DFT results

| Crystal | Symmetry | Case | Method | Remark | a_iso(⁹¹Zr) [MHz] |
|---|---|---|---|---|---|
| monoclinic ZrO2 | P21/c | As on O's site, charge +2, spin 1/2, on the O site with 3 Zr at a mean 2.09 Å, about C1 symmetry, nucleus: Zr with 6 O at 2.05 to 2.21 Å and 1 As at 2.58 Å, 2.58 Å from the atom with the most spin | PBEsol on HSE06 geometries | this charge is never the stable one; the isotropic part is numerically unsure by about 3 MHz; the isotropic part lacks core polarization | -4.23 |